Simulation summary

## BiGa2FeO6 (R3), in the unit cell of BiIn2FeO6
r2SCANh results
net moment: 0.50 μB per atom

## CO2 (Pbcn), biaxial ε∥ = -0.75%, (100) plane
HSE06+D3 results
lattice constant a: 4.890 Å
lattice constant b: 6.371 Å
lattice constant c: 5.893 Å
density: 1.592 g/cm³
mean distance to the nearest neighbour: 1.162 Å
shortest distance from C to its first shell of neighbours: 1.162 Å
lab value: unstrained CO2 (solid, Pa-3): density 1582 kg/m³ (183 K)

## YScInN3 (Imm2), uniaxial strain ε = -0.75% along [001]
MS2 results
energy relative to the unstrained cell: 0.755 meV/atom
uniaxial stress, positive in tension: -2.167 GPa

## YBi (Pm-3m), in the unit cell of ScBi
LDA results
density of states within about 0.2 eV of the Fermi level: 1.097 states/eV per atom